orthorhombic FeNiSi8 (Cmmm, #65) was studied in DFT (PBEsol), where its elastic Debye temperature equals 620.1 K.